First-principles data

Ru replacing Si at the Σ11 (113)[1-10] STGB in fluorite-structure NiSi2, solute on the most highly compressed Si site, 0.72 nm² of boundary per solute atom by DFT-r2SCAN (remark: not checked against measurements) => segregation energy from a substitutional site in bulk NiSi2 (negative if bound) 0.53 eV